optB88-vdW//rev-vdW-DF2 predicts that the elementary step cyclo[C(CC)CHCHCHCHCH]* → cyclo[C(CC)CCHCHCHCH]* + H* on the Mo(111) surface (remark: not checked against measurements) has an energy change of the surface reaction, each species adsorbed on its own of -0.25 eV.
RPBE//rev-vdW-DF2 predicts that the reaction NH2* → NH* + H* on Ru(0001) (remark: not checked against measurements) has an energy change of the surface reaction, each species adsorbed on its own of -0.55 eV.